compound & symmetry & system & measured & theory & remark & calculated band gap [eV] \\
\hline
LaMn3Rh4O12 & Im-3 & - & - & DFT-PBE & - & 0.44 \\
Cs₄O₁₂RaU₃ & Im3̄ & - & - & DFT-HSE06 & - & 3.93 \\
SeSn & Cmc2₁ & - & SeSn (Pnma): band gap = 0.9 eV (approximate) & DFT-HSE06 & - & 0.95 \\
CuLi₃O₂ & P4₂/mnm & - & - & DFT-HSE06 & - & 3.82 \\
Ba₂CeO₆Ta & C2/m & - & - & DFT-r2SCAN & - & 0.42 \\
corundum-type S₃Tm₂ & - & - & S3Tm2 (cubic): band gap = 2.43 eV & DFT-r2SCAN & 4f levels left out & 2.93 \\
CNNaO & P2₁3 & - & - & DFT-PBE & - & 4.44 \\
F₁₁Nb₂Rb₂ & I4/mmm & - & - & DFT-HSE06 & - & 0.06 \\
AgGaI4 & P21/c & - & - & DFT-HSE06 & - & 3.05 \\
Au₄Br₃Cl & Imm2 & - & - & r2SCAN+D4 & - & 2.14 \\
As₆Cl₂O₂₁Pb₇ & P6₃/m & - & - & DFT-HSE06 & - & 3.96 \\
CaIrNa & F4̄3m & - & - & DFT-r2SCAN & - & 0.00 \\
kermesite (OS₂Sb₂) & P1̄ & - & - & DFT-HSE06 & - & 1.98 \\
GaIn₂Os & P4₂/mnm & - & - & DFT-PBE & - & 0.46 \\
Bi₂O₆Sr & P3̄1m & - & optical gap = 2.0 eV (diffuse reflectance) & DD-r2SCANH with spin-orbit coupling & - & 3.76 \\
CdGaLi₃S₄ & I4̄ & - & - & HSEsol & - & 3.27 \\
CCr₃N & Cmcm & ISPIN = 1 & - & DFT-r2SCAN & - & 0.00 \\
cubic double perovskite Ba₂O₆WZn & - & start: r²SCAN & - & GW (G0W0 from r2SCAN) & - & 4.79 \\
BaI₅Rb₃ & P6₃/mmc & - & - & DFT-r2SCAN & - & 1.89 \\
Mg₅SSe₃Te & P1 & - & - & DFT-HSE06 & - & 3.50 \\
RbNaP2O6 & P1 & - & - & DFT-HSE06 & - & 7.17 \\
Ga₃Ni₁₂Sn & P4/mmm & - & - & DFT-r2SCAN & - & 0.00 \\
CaTa2O6 & P4/mmm & - & CaTa2O6 (phase not stated): band gap = 4.0 eV & DFT-HSE06 & - & 3.58 \\
Sr2Mn3As2O2 & I4/mmm & - & - & r2SCAN+rVV10 & - & 0.00 \\